Zr5C4O in R-3m
functional: r2SCAN
volume: 12.9 Å³ per atom